Simulation summary

[WC] Mg3La3Tl2Ga [P-6] (remark: doubtful: it includes the strain energy of another functional's geometry): ΔE_mix vs. P-62m MgLaTl and P-62m MgLaGa = -1.268 meV/atom
[PBE] cubic Zn4S3O [P-43m]: formation enthalpy = -0.9 eV/atom
[PET-MAD-S 1.6 (machine-learned potential)] hexagonal close-packed lutetium (11-20), 5.2 Å slab: surface energy γ = 1.2 J/m2
[r2SCAN] t-zirconia (100), 7.2 Å slab: electron affinity χ = 2.2 eV; vs experimental value: ZrO2 (phase not stated): electron affinity = 2.07 eV
[PBEsol] WRh3 [P63/mmc], (0001) surface, 8.8 Å film: density of states N(E) averaged over approximately EF ± 0.2 eV = 1.178 states/eV per atom
[r2SCAN] monoclinic InGaAlP3 [Cm], neutral In(P) defect (next to 2 Al, 1 Ga and 1 In), biaxially strained by +1.6% in the (100) plane (ordered-cell indices), supercell of 36 atoms (remark: doubtful): net μ_spin per cell = 2 Bohr magnetons
[PBE+D3(BJ)] orthorhombic Ag2Na2OTe (100) [Cmm2], 16.3 Å slab (remark: doubtful: it includes the strain energy of another functional's geometry): surface energy γ = 0.2 J/m2
[LDA] rock-salt tin carbide (001), 11.9 Å slab (remark: doubtful): density of states N(E) averaged over approximately EF ± 0.2 eV = 0.379 states/eV per atom